Simulation summary

According to r2SCAN meta-GGA, FeNb6Sb2 [P-62m] (constrained to the Zr6FeSb2 lattice) has a density of electronic states g(E) within roughly 0.2 eV on either side of the Fermi level of 0.828 states/eV per atom.
At the DFT-LDA level, Al2As2NSb [Imm2] shows a density of electronic states g(E) within roughly 0.2 eV on either side of the Fermi level of 0.297 states/eV per atom.